DFT results

## IrGa2 [P-62m]
HSE06 results
heat of formation: -0.5 eV per atom

## Cd2ZnSeTe2 [Cmc21]
LDA results
remark: doubtful: it includes the strain energy of another functional's geometry
heat of formation: -0.4 eV per atom

## MgZrGa2 [P4/mmm]
LAK results
heat of formation: -0.5 eV per atom

## LaFeMnSi2 [I-4m2]
r2SCAN results
remark: doubtful
heat of formation: -0.5 eV per atom